bare, unpassivated amorphous InGaZnO4, surface Ga atom (bonded to 3 O, and to C of the adsorbate; 1.2 Å below the adsorbate-free surface's top heavy atom) beside intact adsorbed CF2, surface coverage 0.86 nm⁻² by r2SCAN ΔSCF on r2SCAN+rVV10 geometries (remark: its lab check passed, but had no case like this; one small patch, and a learned potential made the glass; its calibration, in a metal, may not carry over; at best metastable, as a reacted form is lower; a bond of the surface opens) -> core-level Ga 2p3/2 binding energy (from the vacuum level of the adsorbate-free surface, calibrated to one measured line) 1123.32 eV
fluorinated β-Ga2O3(010), with 2.9 terminal F and 8.7 bridging F per nm², surface Ga atom (bonded to 2 F and 3 O; 1.6 Å below the surface's top heavy atom; one of 4 alike) by r2SCAN ΔSCF on r2SCAN+rVV10 geometries (remark: its lab check passed, but had no case like this; the surface is metastable, as it has a lower form; its calibration, in a metal, may not carry over) -> core-level Ga 2p3/2 binding energy (from the vacuum level, calibrated to one measured line) 1124.67 eV
bare (110)-oriented molybdenum surface, Ga atom (in C2H6Ga; bonded to 2 C, and to 4 Mo of the surface) of the adsorbed product of the step GaMe3 → GaMe2* + Me*, surface coverage 0.89 nm⁻² by PBEsol ΔSCF on r2SCAN+rVV10 geometries (remark: its lab check passed, but had no case like this; its calibration, in a metal, may not carry over; the product may have lower forms) -> core-level Ga 2p3/2 binding energy (from the Fermi level, calibrated to one measured line) 1116.04 eV
bare Si(100) slab with p(2×2) dimer buckling, Ga atom (in C4H10Ga; bonded to 2 C, and to Si of the surface) of reacted GaEt3 (split into C4H10Ga (on Si) and C2H5 (on Si)), surface coverage 0.85 nm⁻² by PBEsol ΔSCF on r2SCAN+rVV10 geometries (remark: its lab check passed, but had no case like this; its calibration, in a metal, may not carry over; other products may be lower) -> core-level Ga 2p3/2 binding energy (from the vacuum level of the adsorbate-free surface, calibrated to one measured line) 1121.70 eV
clean (110)-oriented GaAs surface, surface Ga atom (bonded to 3 As, and to O of the adsorbate; 0.4 Å below the adsorbate-free surface's top heavy atom) beside intact adsorbed acetylacetone (enol), surface coverage 0.74 nm⁻² by PBEsol ΔSCF on r2SCAN+rVV10 geometries (remark: its lab check passed, but had no case like this; its calibration, in a metal, may not carry over) -> core-level Ga 2p3/2 binding energy (from the vacuum level of the adsorbate-free surface, calibrated to one measured line) 1121.84 eV
gaseous triethylgallium (GaEt3), Ga atom (bonded to 3 C), single molecule in vacuum by HSE06 ΔSCF on r2SCAN+rVV10 geometries (remark: its lab check passed, but lacked some of these elements; its calibration, in a metal, may not carry over) -> core-level Ga 2p3/2 binding energy (from the vacuum level, calibrated to one measured line) 1122.77 eV
GaN(0001), with OH on three in four of the top Ga atoms and H2O on the rest by PBEsol ΔSCF on r2SCAN+rVV10 geometries (remark: its lab check passed, but had no case like this; the slab has an unscreened polarization field; the surface is metastable, as it has a lower form; its calibration, in a metal, may not carry over) -> core-level Ga 2p3/2 binding energy (interior line, about 6 Å deep, from the vacuum level, calibrated to one measured line) 1122.02 eV
α-cristobalite SiO2(101) surface with 4.9 single silanol groups per nm², Ga atom (in C2H6Ga; bonded to 2 C, and to 2 O of the surface) of the adsorbed product of the step O-H* + GaMe3 → O-GaMe2* + CH4, surface coverage 0.61 nm⁻² by HSE06 ΔSCF on r2SCAN+rVV10 geometries (remark: its lab check passed, but had no case like this; its calibration, in a metal, may not carry over; the product may have lower forms) -> core-level Ga 2p3/2 binding energy (from the vacuum level of the adsorbate-free surface, calibrated to one measured line) 1123.00 eV
gaseous methylgallium (GaMe), Ga atom (bonded to C), single molecule in vacuum by PBEsol ΔSCF on r2SCAN+rVV10 geometries (remark: its lab check passed, but lacked some of these elements; its calibration, in a metal, may not carry over) -> core-level Ga 2p3/2 binding energy (from the vacuum level, calibrated to one measured line) 1124.29 eV
gaseous gallium trifluoride (GaF3), Ga atom (bonded to 3 F), single molecule in vacuum by HSE06 ΔSCF on r2SCAN+rVV10 geometries (remark: its lab check passed, but lacked some of these elements; its calibration, in a metal, may not carry over) -> core-level Ga 2p3/2 binding energy (from the vacuum level, calibrated to one measured line) 1127.28 eV
clean (100)-oriented TiN surface, Ga atom (bonded to 3 C, and to N of the surface) of intact adsorbed GaMe3, surface coverage 0.86 nm⁻² by r2SCAN ΔSCF on r2SCAN+rVV10 geometries (remark: its lab check passed, but had no case like this; its calibration, in a metal, may not carry over; the hole is probably overscreened in this small cell) -> core-level Ga 2p3/2 binding energy (from the Fermi level, calibrated to one measured line) 1117.47 eV
uncovered (111) face of CoSi2 with a terminal silicon–cobalt–silicon trilayer, Ga atom (in C4H10Ga; bonded to 2 C, and to Co and Si of the surface) of reacted GaEt3 (split into C4H10Ga (on Co and Si) and C2H5 (on Si)), surface coverage 0.91 nm⁻² by RPBE ΔSCF on r2SCAN+rVV10 geometries (remark: its lab check passed, but had no case like this; its calibration, in a metal, may not carry over; other products may be lower) -> core-level Ga 2p3/2 binding energy (from the Fermi level, calibrated to one measured line) 1115.86 eV